{"formula": "CuAl", "sg": "C2/m, monoclinic", "case": "Cl in an interstitial position (Cl_i), beta = 125°", "xc": "r²SCAN + defect scattering theory", "remark": "not checked against measurements; a host atom left its site as it relaxed", "isotropic average of the dilute-limit defect resistivity per at.% [μΩ cm per at.%]": 20.8, "dρ_0,a/dc (c → 0) [μΩ cm per at.%]": 23.8, "specific residual resistivity along the b axis (dilute limit) [μΩ cm per at.%]": 18.9, "dilute-limit defect resistivity per at.% for current along c [μΩ cm per at.%]": 18.5}